Computed values

According to DFT-HSE06, NaPO3NH3 in P6_3, No. 173 has a computed E_g^dir of 7.06 eV.

According to HSE06 with spin-orbit coupling, SbOI in Cmce, No. 64 has a HSE06 direct–fundamental gap difference including SOC of 0.12 eV and a spin–orbit lowering of the HSE06 gap E_g of 0.15 eV.

According to DFT-r2SCAN, MgTa3H8 in Pm-3m, No. 221 has a ΔE_f of -0.1 eV atom⁻¹.

According to r²SCAN+rVV10, MgCuAl in Pnma, No. 62 has a net magnetic moment μ of 0.0 μB per atom.